DFT results

LiMg3IrPtGa2 [P-3m1], (0001) surface by RPBE (remark: on (0001), next to Pt) → RPBE energy barrier for dissociative chemisorption of H2(g) 0.82 eV, ETS for H2 dissociation in RPBE 0.82 eV, RPBE dissociative adsorption energy of H2 (adjacent fragments) 0.28 eV
LaSCl (lanthanum sulfochloride) [P4/nmm, No. 129] by DFT-r2SCAN → magnetic moment per atom 0.00 μB per atom
TmV17B36 [P6/mmm] by DFT-PBEsol (remark: 4f moments left out) → magnetic moment per atom 0.00 μB per atom
O9P2Si2 [P1, No. 1] by r2SCAN+rVV10 → magnetic moment per atom 0.00 μB per atom
Li3S8VZn4 [P-4, No. 81], (110)-oriented surface by DFT-r2SCAN → IP 5.83 eV
half-Heusler RuTeZr by DFT-r2SCAN → average volume per atom 20.8 Å³/atom
Sr3MgTa2O9 (strontium magnesium tantalate) [P21/c, No. 14], (110)-oriented surface by DFT-r2SCAN → surface energy σ 1.36 J/m^2
ScZrTe4 [P2/m] by DFT-r2SCAN → magnetic moment per atom 0.00 μB per atom
Ba2RhPd [Pmma] by DFT-r2SCAN (remark: the magnetic order is undecided) → maximum local magnetic moment 0.28 μB, volume magnetization μ0M 0.03 T, absolute DOS spin polarization at EF 20 %, energetic preference for ferromagnetism over the lowest-lying alternative ordering 1 meV per magnetic atom
Ag8CuGa7Mg15S32Ti [P1, No. 1], (1-10)-oriented surface by DFT-r2SCAN → surface energy σ 0.58 J/m^2
Pd6B [C2/c], (001) surface, slab: large by DFT-r2SCAN → E_ads(H) from r2SCAN -0.56 eV, E_ads(O) from r2SCAN 1.32 eV, r2SCAN adsorption energy of H relative to that of O -1.87 eV
Li2GaAlO4 [Imma] by DFT-r2SCAN → average volume per atom 8.3 Å³/atom